Computed values

Q: What does harmonic transition-state theory on RPBE//rev-vdW-DF2 give for the reaction Ru(C6H6)(chd)* + O* → Ru(cyclo[CH2CHCHCHCHCH])(C6H6)* + OH* on Ru(10-11) (chd: 1,3-cyclohexadiene)?
A: The log10 of the forward reaction rate per site in s⁻¹ at unit coverages and 200 °C is -12.9, the log10 of the forward reaction rate per site in s⁻¹ at unit coverages and 300 °C is -8.2 and the log10 of the forward reaction rate per site in s⁻¹ at unit coverages and 400 °C is -4.9.

Q: What does harmonic transition-state theory on optB88-vdW//rev-vdW-DF2 give for H2* → 2 H* on acac-precovered Mo(110) (2.3 acac/nm²) (1.75 nm² cell, acac: acetylacetonate) (remark: the same calculation in rev-vdW-DF2 missed its lab check on clean surfaces' barriers; the layer has a lower arrangement that the search missed)?
A: The log10(kf/s⁻¹) at 200 °C is 13.0, the log10(kf/s⁻¹) at 300 °C is 13.1, the log10(kf/s⁻¹) at 400 °C is 13.1, the log10 of the reverse rate constant in s⁻¹ at 300 °C, per site at unit coverages is 6.7 and the log10 of the reactive sticking probability at 300 °C, assuming no blocking by the layer is -0.2.

Task: estimate the harmonic transition-state theory on rev-vdW-DF2 result for SiH* dissociation to H* and Si* on the Rh(100) surface (remark: this method missed its lab check on barriers; the saddle is mainly another motion than the bond's breaking).
Answer: log10(kf/s⁻¹) at 200 °C 7.6, log10(kf/s⁻¹) at 300 °C 8.5, log10(kf/s⁻¹) at 400 °C 9.2 and log10 of the reverse rate constant in s⁻¹ at 300 °C, per site at unit coverages 6.2

Task: estimate the harmonic transition-state theory on r2SCAN+rVV10//rev-vdW-DF2 result for the reaction Ir(CH2CHCHCH2)(Cp)* → Ir(CH2CHCCH2)(Cp)* + H* on Ir(211) precovered with 7.7 NH per nm² (1.82 nm² cell) (remark: the same calculation in rev-vdW-DF2 missed its lab check on clean surfaces' barriers; the barrier may be too high, as the path starts above the reactants' lowest state; may be too fast, as any rise to the separated fragments isn't counted).
Answer: log10(kf/s⁻¹) at 200 °C 3.2, log10(kf/s⁻¹) at 300 °C 4.9 and log10(kf/s⁻¹) at 400 °C 6.1